First-principles data

HgZnF<sub>6</sub> in P-1, triclinic was studied in r²SCAN, where its ε<sub>1</sub> at 633 nm equals 3.0 and its imaginary relative permittivity (2nk) at 633 nm equals 5.8.

Within r²SCAN, V<sub>4</sub>C<sub>2</sub>SbS in P-6m2, hexagonal (remark: metallic, and in good metals electrons carry most of the heat) is found to have a bulk-to-shear modulus ratio of 2.05, a longitudinal sound velocity of 6.24 km/s, a transverse elastic wave velocity v<sub>t</sub> of 3.39 km/s, an average acoustic velocity of 3.79 km/s, a Θ<sub>D</sub> of 487 K and an amorphous limit of the lattice thermal conductivity of 1.4 W/m·K.